Calculated properties

β-Si3N4(0001) with 6.0 OH and 6.0 NH per nm², carrying the product of O-H* + Ru(EtCp)(NC4H4) → O-Ru(EtCp)* + pyrrole, H2 adsorbed, 10 Pa gas pressure, 1.50 nm² cell by transition-state theory on rev-vdW-DF2//r2SCAN+rVV10 (remark: not checked against measurements; the slab has a lower form) → log10 of the equilibrium fractional coverage by the intact molecule, ignoring reactions (250 °C) -5.9
bare W(110) surface, H2O adsorbed on a full inhibitor layer of aniline (bound by aniline → C6H6N* + ½ H2; 2.7 per nm²), 10 Pa gas pressure, 1.48 nm² cell by transition-state theory on rev-vdW-DF2//r2SCAN+rVV10 (remark: r2SCAN+rVV10 missed its lab check on layers' densities and losses) → log10 of the equilibrium fractional coverage by the intact molecule, ignoring reactions (250 °C) -8.1
amorphous Al2O3 with 7.2 OH per nm², reaction WF6 → WF5* + F* at a full inhibitor layer of (dimethylamino)trimethylsilane (bound by SiMe3(NMe2) + H* → SiC3H9* + C2H7N; 2.7 per nm²), 1.11 nm² cell by HSE06-D3(BJ)//r2SCAN+rVV10 (remark: not checked against measurements; one patch of a glass that a learned potential made; the slab has a lower form) → transition-state energy (relative to the separated reactants) 0.91 eV, activation barrier (from the adsorbed state) 1.36 eV, shift of the transition-state energy by the inhibitor (inhibited less uninhibited surface, each at its best site) 2.41 eV, reaction energy (from the separated reactants to the adsorbed products) 0.83 eV
bare Ru(0001), bis(2,4-dimethylpentadienyl)ruthenium adsorbed on a full inhibitor layer of (dimethylamino)trimethylsilane (bound by SiMe3(NMe2) → SiC5H14N* + ½ H2; 1.9 per nm²), 1.57 nm² cell, gas at 10 Pa by transition-state theory on optB88-vdW//r2SCAN+rVV10 (remark: not checked against measurements; with estimated vibrations) → log10 of the equilibrium fractional coverage by the intact molecule, ignoring reactions (250 °C) -7.8
Mo(110) + (2×1)-O(3-fold hollow) at θ = 1/2, tetrakis(ethylmethylamido)hafnium adsorbed, surface cell area 1.12 nm² by transition-state theory on r2SCAN+rVV10 (remark: not checked against measurements; crowded by its periodic images) → Arrhenius activation energy of molecular desorption (250 °C) 2.78 eV, log10 of the prefactor of molecular desorption in s⁻¹ (250 °C) 24.1, log10 of the rate constant of molecular desorption in s⁻¹ (150 °C) -9.0, log10 of the rate constant of molecular desorption in s⁻¹ (250 °C) -2.7, log10 of the rate constant of molecular desorption in s⁻¹ (350 °C) 1.6, log10 of the rate constant of molecular desorption in s⁻¹ (450 °C) 4.7
OH-terminated amorphous HfO2 (6.7 OH nm⁻²), reaction InCp → In* + C5H5* (InCp = (cyclopentadienyl)indium), 10 Pa gas pressure, 1.19 nm² cell by transition-state theory on r2SCAN+rVV10 (remark: this method missed its lab check on sticking probabilities; one patch of a glass that a learned potential made; with estimated vibrations) → log10 of the prefactor of the reaction from the adsorbed state in s⁻¹ (250 °C) 11.9, log10 of the rate constant of the reaction from the adsorbed state in s⁻¹ (250 °C) 6.3
bare Cu(111), reaction Mo(C6H6)2 → Mo(C6H6)* + C6H6*, 0.88 nm² cell by RPBE//r2SCAN+rVV10 (remark: not checked against measurements; a structure isn't fully relaxed) → reaction energy (from the separated reactants to the adsorbed products) 0.33 eV
clean TiN(100) surface, MoO2Cl2 adsorbed on a full inhibitor layer of octylphosphonic acid (bound by OctPO3H2 → PC8H18O3* + ½ H2; 5.0 per nm²), less one molecule per cell,, surface cell area 1.78 nm² by optB88-vdW//r2SCAN+rVV10 (remark: not checked against measurements; its electronic state is in doubt) → molecular adsorption energy (negative if bound) -1.02 eV
GaN(0001) slab in which three of every four top gallium atoms carry OH and the fourth carries H2O, bis(ethylcyclopentadienyl)ruthenium adsorbed, 10 Pa gas pressure, 1.05 nm² cell by transition-state theory on optB88-vdW//r2SCAN+rVV10 (remark: not checked against measurements; the polar slab has an unscreened field; the slab has a lower form) → log10 of the equilibrium fractional coverage by the intact molecule, ignoring reactions (250 °C) -5.0
amorphous MoO3 with 4.1 OH per nm² (a model of molybdenum's native oxide), H2 adsorbed on a full inhibitor layer of ethanol (bound by EtOH + OH* → C2H5O* + H2O; 3.4 per nm²), 1.46 nm² cell by transition-state theory on ωB97M-V//r2SCAN+rVV10 (remark: r2SCAN+rVV10 missed its lab check on layers' densities and losses; one patch of a glass that a learned potential made) → log10 of the rate constant of molecular desorption in s⁻¹ (150 °C) 12.7, log10 of the rate constant of molecular desorption in s⁻¹ (250 °C) 13.0, log10 of the rate constant of molecular desorption in s⁻¹ (350 °C) 13.1, log10 of the rate constant of molecular desorption in s⁻¹ (450 °C) 13.2
methylated amorphous SiO2 (a model of SiOCH), with 2.8 Si-CH3 and 1.4 OH per nm², carrying the product of O-H* + Ru(acac)2(CO)2 → O-Ru(acac)(CO)2* + Hacac, H2 adsorbed, surface cell area 1.45 nm² by r2SCAN+rVV10 (remark: one patch of a glass that a learned potential made; the slab may have a lower form) → change in the cell's dipole moment on adsorption (positive if its positive end points outward) 0.39 e Å, zero-point correction to the adsorption energy 0.18 eV, harmonic entropy of adsorption (250 °C, 1 bar) -124 J/(mol K)
θ-TaN(0001) (full NH layer at the lattice positions of the next N), reaction N-H* + Hf(NMe2)4 → N-Hf(NMe2)3* + HNMe2 (Hf(NMe2)4 = tetrakis(dimethylamido)hafnium), surface cell area 0.89 nm² by rev-vdW-DF2//r2SCAN+rVV10 (remark: not checked against measurements; its electronic state is in doubt) → reaction energy (from the separated reactants to the separated products) -0.71 eV, reaction energy (from the separated reactants to the separated products, with the surface annealed) -0.99 eV